Simulation summary

cubic BaSnO3 by r2SCAN+rVV10 => E_f -2.56 eV atom⁻¹
Cs3AlH4I2 (P4/nbm) by r2SCAN => volume per atom 31.4 Å^3/atom
KCuO (I4/mmm) by r2SCAN => E_f -1.09 eV atom⁻¹
MnMoN2 (Pbcm) by r2SCAN => spin polarisation of the current along its most favourable direction 0.0 %, maximum altermagnetic spin splitting 0.00 eV, mean altermagnetic band splitting 0.000 eV, stabilization energy of the best altermagnetic state over the best non-altermagnetic state -216.0 meV per magnetic atom
SrSe·2H2O (P4mm) by r2SCAN+rVV10 => magnetic moment 0.00 μB per atom
HoRhSn (P-62m) by PBE (remark: 4f moments left out) => magnetic moment 0.00 μB per atom
Na2CoO3 (C2/m), double counting: following, kelvin: 600 by PBEsol+DMFT at 600 K => share of the density of states projected onto magnetic ions at the poorer edge of that gap 0.0 %
LiBiF6 (R-3) by r2SCAN => reaction energy for F2 evolution 2.05 eV per molecule, first-stage gravimetric F2 release capacity 11.5 %
zircon-type EuAsO4 by PBE => maximum local moment m_max 6.03 Bohr magnetons, magnetization 0.81 T, modulus of the electron spin polarization P(EF) 100 %, min(E_non-FM) − EFM 23 meV per magnetic atom
LiZrPdGa (F-43m) by HSE06 => E_f -0.74 eV atom⁻¹
AgSnF6 (P-1) by PBE => crystal density 4.28 g/cm^3, ΔE vs. competing phases -34 meV atom⁻¹, cohesive energy 3.52 eV atom⁻¹
LuCoH4 (Cmcm) by r2SCAN => magnetic moment 0.00 μB per atom
CoF3 (C2/c) by PBE+U => maximum local moment m_max 3.00 Bohr magnetons, magnetization 0.00 T, min(E_non-FM) − EFM -173 meV per magnetic atom; vs expt.: CoF3 (R-3c): ordered moment = 4.4 μB (for Co, 4.2 K)
NaBaP (P-62m) by PBE => E_f -0.81 eV atom⁻¹
AgZnVO4 (Cc) by r2SCAN => magnetic moment 0.00 μB per atom
LaCu2Sn2 (P4/nmm) by r2SCAN => calculated band gap Eg 0.00 eV
LaMo4C4 (I4/m) by r2SCAN => crystal density 7.94 g/cm^3, ΔE vs. competing phases -38 meV atom⁻¹, cohesive energy 6.57 eV atom⁻¹, density of states at the Fermi level 0.52 per eV per atom
ZrCuSiAs (P4/nmm) by PBEsol => volume per atom 15.7 Å^3/atom
CeCuGa (P-62m) by PBE => magnetic moment 0.00 μB per atom
LiTbMgHg4 (P4/nmm) by r2SCAN => volume per atom 21.3 Å^3/atom
Cs3NbTe4 (Cmc21) by PBE => calculated band gap Eg 1.41 eV
KNaO (C2/c) by HSE06 => calculated smallest direct band-gap energy Eg,dir 2.87 eV, crystal density 2.27 g/cm^3, ΔE vs. competing phases 47 meV atom⁻¹
PdV2Br6 (P-31m), transition: Néel by r2SCAN+U+rVV10 fit to orders, mean field => Néel temperature in the mean-field approximation from a fit to the energies of magnetic configurations 260 K
KNi2S2 (I4/mmm) by r2SCAN+rVV10 (remark: the magnetic order is undecided) => magnetic moment 0.54 μB per atom